First-principles data

PBEsol run on (110) tetragonal CoFeO₂ surface in P4/mmm, film 6.3 angstroms in thickness (remark: not the ground state) finished: largest local spin magnetic moment μ_spin = 3.655 μB
r²SCAN run on orthorhombic NiRbKO₂ in Cmcm finished: largest local spin magnetic moment μ_spin = 1.280 μB